Computed values

When the reaction [C4H9S]* + TiCl4 → Cl* + [C4H9S]TiCl3 at a full inhibitor layer of butanethiol (bound by BuSH → C4H9S* + ½ H2; 5.7 per nm²) on bare Ru(0001) slab (cell footprint 1.57 nm²) is calculated with optB88-vdW//r²SCAN+rVV10 (remark: not checked against measurements; the separated products may be too high), the ΔE_rxn (separated reactants → separated products) is 1.66 eV.